Simulation summary

HSE06 predicts that rhombohedral Ca4N2HCl (R-3m, no. 166) has a lowest Γ-point phonon frequency excluding acoustic modes (imaginary reported as negative) of 64.77 cm⁻¹.
PBEsol predicts that monoclinic CaMg5N4 (C2, no. 5) has a conduction-band effective mass of 0.17 m_0.